First-principles data

crystal  case  functional  remark  result
In at the Σ13 symmetric tilt grain boundary of bcc Mo with boundary plane (431) and tilt axis [-111]  solute coverage of one atom per 1.01 nm²  DFT (r2SCAN)  only its sign was checked against measurements  Δ(2γ_int) per solute atom in the Rice-Wang model, solute in the as-cleaved position (negative = embrittling) -1.42 eV; Δ(2γ_int), solute left at its as-cleaved site -0.22 J/m²
tetragonal MoSi2(110) ∥ α-quartz SiO2(0001) (O-terminated) coincidence interface with C on an Si site  1 solute per 1.59 nm², 9:7 surface unit cell match, twist angle 19°, SiO2 strain 4.4% and 4%  DFT (PBEsol)  the same calculation in r2SCAN missed its lab check; an idealized interface, with no sites tried inside the SiO2; the partner has distorted; the conductor would break within itself first; the fracture surfaces are metastable; the bare oxygen-rich face may have a lower form  Rice-Wang change in work of separation per solute atom, solute on the MoSi2 fracture surface (negative if embrittling) -1.65 eV